YF3(101) on a TlInSe2(100) substrate / r2SCAN+rVV10 / ideal work of separation: 0.53 J/m^2 / shortest distance across the interface: 2.84 angstrom / interfacial dipole shift: -0.57 eV